We ran r2SCAN on an O atom (bonded to 2 In, 1 Ga and 1 Zn at 1.90 to 2.42 Å) in amorphous InGaZnO4 of low density (4.75 g/cm³) (defect-free, quenched sample 5) (remark: such values missed their lab check; a learned potential made the glass) and found that its ¹⁷O quadrupolar coupling constant C_Q is -3.11 MHz and its asymmetry ηQ of the quadrupole coupling tensor is 0.81.